Calculated properties

1. diffusion of the pair of substitutional Si and a vacancy on Hf sites along the (100) twin boundary in monoclinic HfO2, charge -4: HSE06 (remark: the same calculation in r2SCAN missed its lab check; no finite-size charge correction) energy barrier to migration along [010] 4.32 eV, energy barrier to migration along [001] 4.09 eV, lowest-direction migration energy relative to bulk -0.23 eV
2. gaseous Ir(Me-amd)(CO)2, name: dicarbonyl(N,N'-dimethylacetamidinato)iridium: binary-encounter-Bethe (BEB) theory on G0W0 levels//ωB97X-D3(BJ) (remark: not checked against measurements) peak total electron-impact ionisation cross-section 28.9 Å², electron energy at which the ionization cross section peaks 78 eV